Simulation summary

crystal  symmetry  system  method  broken-bond density [per nm²]  constrained (uniaxial-strain) modulus M normal to the plane [GPa]
SnO2  P42/mnm  cleavage on the (100) plane, rutile-type structure, cut between atomic planes 0.53 Å apart, with O outermost on both sides  DFT-r2SCAN  13.1  251